DFT results

β-Ga2O3 (C2/m) with Mo on 8.33% of the Ga sites (3.2×10²¹ cm⁻³), periodic array of neutral dopants, site beside 6 O, at the undoped r2SCAN lattice, no spin-orbit coupling; HSE06 on r2SCAN geometries (remark: not checked against measurements); calculated mean energy of the second-lowest majority-spin impurity band in the gap (above the valence band edge): 2.74 eV; calculated bottom of the second-lowest majority-spin impurity band in the gap (above the valence band edge): 2.63 eV; calculated top of the second-lowest majority-spin impurity band in the gap (above the valence band edge): 2.83 eV; filling of the second-lowest majority-spin impurity band in the gap: 100 %; share on Mo of the second-lowest majority-spin impurity band in the gap: 78 %; weight of the second-lowest majority-spin in-gap impurity band on the atoms neighboring Mo: 15 %
β-Ga2O3 (C2/m) with Mo on 4.17% of the Ga sites (1.6×10²¹ cm⁻³), periodic array of neutral dopants, site beside 6 O, at the undoped r2SCAN lattice, no spin-orbit coupling; HSE06 on r2SCAN geometries (remark: not checked against measurements); calculated mean energy of the second-lowest majority-spin impurity band in the gap (above the valence band edge): 2.71 eV; calculated bottom of the second-lowest majority-spin impurity band in the gap (above the valence band edge): 2.64 eV; calculated top of the second-lowest majority-spin impurity band in the gap (above the valence band edge): 2.76 eV; filling of the second-lowest majority-spin impurity band in the gap: 100 %; share on Mo of the second-lowest majority-spin impurity band in the gap: 78 %; weight of the second-lowest majority-spin in-gap impurity band on the atoms neighboring Mo: 15 %
3C-SiC (F-43m) with In on 1.56% of the C sites (7.6×10²⁰ cm⁻³), periodic array of neutral dopants, at the undoped r2SCAN lattice, no spin-orbit coupling; r2SCAN (remark: not checked against measurements); calculated mean energy of the second-lowest majority-spin impurity band in the gap (above the valence band edge): 1.46 eV; calculated bottom of the second-lowest majority-spin impurity band in the gap (above the valence band edge): 1.30 eV; calculated top of the second-lowest majority-spin impurity band in the gap (above the valence band edge): 1.63 eV; filling of the second-lowest majority-spin impurity band in the gap: 100 %; share on In of the second-lowest majority-spin impurity band in the gap: 31 %; weight of the second-lowest majority-spin in-gap impurity band on the atoms neighboring In: 24 %
N-site-doped GaN (P63mc, [Ge]/([Ge]+[N]) = 6.25%, N_Ge = 2.7×10²¹ cm⁻³), periodic charge-neutral doping, pristine r2SCAN lattice constants, SOC not included; TASK on r2SCAN geometries (remark: not checked against measurements; the valence band edge is ill-defined); calculated mean energy of the second-lowest majority-spin impurity band in the gap (above the valence band edge): 0.92 eV; calculated bottom of the second-lowest majority-spin impurity band in the gap (above the valence band edge): 0.63 eV; calculated top of the second-lowest majority-spin impurity band in the gap (above the valence band edge): 2.01 eV; filling of the second-lowest majority-spin impurity band in the gap: 97 %; share on Ge of the second-lowest majority-spin impurity band in the gap: 31 %; weight of the second-lowest majority-spin in-gap impurity band on the atoms neighboring Ge: 25 %
Al-doped 4H-SiC (P6₃mc, 3.0×10²¹ cm⁻³, 6.25% of C sites substituted), periodically repeated neutral dopants, h site coordinated by 4 Si, r2SCAN lattice constants of the pristine host, site symmetry 3m, no SOC; LAK on r2SCAN geometries (remark: not checked against measurements; another form is close in energy, and other methods may prefer it); calculated mean energy of the second-lowest majority-spin impurity band in the gap (above the valence band edge): 1.44 eV; calculated bottom of the second-lowest majority-spin impurity band in the gap (above the valence band edge): 1.02 eV; calculated top of the second-lowest majority-spin impurity band in the gap (above the valence band edge): 2.80 eV; filling of the second-lowest majority-spin impurity band in the gap: 97 %; share on Al of the second-lowest majority-spin impurity band in the gap: 23 %; weight of the second-lowest majority-spin in-gap impurity band on the atoms neighboring Al: 33 %
4H-SiC (P63mc) with Ga on 6.25% of the C sites (3.0×10²¹ cm⁻³), periodic array of neutral dopants, site beside 4 Si (hexagonal), at the undoped r2SCAN lattice, site symmetry 3m, no spin-orbit coupling; HSE06 on r2SCAN geometries (remark: not checked against measurements; another form is close in energy, and other methods may prefer it; the valence band edge is ill-defined); calculated mean energy of the second-lowest majority-spin impurity band in the gap (above the valence band edge): 1.60 eV; calculated bottom of the second-lowest majority-spin impurity band in the gap (above the valence band edge): 0.54 eV; calculated top of the second-lowest majority-spin impurity band in the gap (above the valence band edge): 2.38 eV; filling of the second-lowest majority-spin impurity band in the gap: 94 %; share on Ga of the second-lowest majority-spin impurity band in the gap: 36 %; weight of the second-lowest majority-spin in-gap impurity band on the atoms neighboring Ga: 30 %
Ga-substituted 3C-SiC (F-43m, 1.56% of the C sublattice, dopant concentration 7.6×10²⁰ cm⁻³), periodic charge-neutral doping, pristine r2SCAN lattice constants, SOC not included; TASK on r2SCAN geometries (remark: not checked against measurements); calculated mean energy of the second-lowest majority-spin impurity band in the gap (above the valence band edge): 1.06 eV; calculated bottom of the second-lowest majority-spin impurity band in the gap (above the valence band edge): 0.90 eV; calculated top of the second-lowest majority-spin impurity band in the gap (above the valence band edge): 1.22 eV; filling of the second-lowest majority-spin impurity band in the gap: 100 %; share on Ga of the second-lowest majority-spin impurity band in the gap: 29 %; weight of the second-lowest majority-spin in-gap impurity band on the atoms neighboring Ga: 23 %
3C-SiC:Al (F-43m, [Al] = 1.8×10²¹ cm⁻³, 3.7% of C sites), periodic charge-neutral doping, pristine r2SCAN lattice constants, SOC not included; LAK on r2SCAN geometries (remark: not checked against measurements; the valence band edge is ill-defined); calculated mean energy of the second-lowest majority-spin impurity band in the gap (above the valence band edge): 1.29 eV; calculated bottom of the second-lowest majority-spin impurity band in the gap (above the valence band edge): 0.99 eV; calculated top of the second-lowest majority-spin impurity band in the gap (above the valence band edge): 1.60 eV; filling of the second-lowest majority-spin impurity band in the gap: 100 %; share on Al of the second-lowest majority-spin impurity band in the gap: 21 %; weight of the second-lowest majority-spin in-gap impurity band on the atoms neighboring Al: 30 %